compound; method; remark; adsorption free energy in the harmonic approximation at 200 °C and 10 Pa [eV]; adsorption free energy in the harmonic approximation at 300 °C and 10 Pa [eV]; adsorption free energy in the harmonic approximation at 400 °C and 10 Pa [eV]
Al(C2H5)2Cl adsorbed on the Al/Ir-terminated IrAl(110) surface; RPBE//rev-vdW-DF2; the same calculation in rev-vdW-DF2 missed its lab check on binding energies; 0.73; 1.03; 1.32